1. InTl2 (I4/mmm): r²SCAN formation energy per atom 0.01 eV atom⁻¹
2. Ti<sub>3</sub>Si<sub>5</sub> (No. 189), using the Sc<sub>3</sub>Si<sub>5</sub> cell parameters: LAK mean density of states in a window of roughly ±0.2 eV centred on E<sub>F</sub> 0.716 states/eV per atom
3. CsRbCa<sub>2</sub>As<sub>2</sub> (No. 99), using the CsRbCa<sub>2</sub>P<sub>2</sub> cell parameters: PBE0 theoretical lowest direct band-gap energy E<sub>dir</sub> 3.171 eV
4. PtNi<sub>3</sub>Si<sub>2</sub> (No. 99): mBEEF mean density of states in a window of roughly ±0.2 eV centred on E<sub>F</sub> 0.198 states/eV per atom
5. tetragonal AgInSe<sub>2</sub>: HSE03 theoretical lowest direct band-gap energy E<sub>dir</sub> 0.794 eV; vs observed: band gap = 1.18 eV
6. Nb<sub>2</sub>W<sub>2</sub>CN (No. 119): DFT-LDA (remark: doubtful: it includes the strain energy of another functional's geometry) formation energy per atom -0.56 eV atom⁻¹
7. Na<sub>3</sub>AsS<sub>4</sub> (No. 31), using the Ag<sub>3</sub>AsS<sub>4</sub> cell parameters: GGA-PBEsol theoretical lowest direct band-gap energy E<sub>dir</sub> 1.621 eV
8. Mg3Zn2O5 (R-3m), +1.6% biaxial strain in the (0001) plane: GGA-PBEsol (remark: without LO-TO splitting) ω<sub>max</sub>(Γ) 626 1/cm
9. ordered Ta<sub>1.5</sub>Nb<sub>1.5</sub>Pt (No. 25): r²SCAN mean density of states in a window of roughly ±0.2 eV centred on E<sub>F</sub> 1.136 states/eV per atom
10. CaTaIr<sub>2</sub>Al (No. 119), using the CaZrIr<sub>2</sub>Al cell parameters: HSE theoretical VBM–CBM gap 0.00 eV
11. B<sub>2</sub>PSb (No. 160), [11-20] axis strained uniaxially by +2%: r²SCAN length of lattice vector a 3.482 Å, cell length c 34.01 Å, density 4.809 g/cm³, average nearest-neighbor distance 2.052 Å, minimum distance from Sb to its nearest neighbors 2.178 Å, maximum first-shell bond length around antimony 2.292 Å
12. RaMgPH (P3m1), on the lattice of RaMgAsH: DD-r2SCANH theoretical lowest direct band-gap energy E<sub>dir</sub> 3.381 eV